Calculated properties

Task: estimate the GGA-PBEsol result for RuRhCo6 [Pmm2, orthorhombic].
Answer: atomic volume 11.2 A^3/atom

Q: What does r²SCAN give for YScZr6Cu4 [I4mm]?
A: The atomic volume is 19.9 A^3/atom.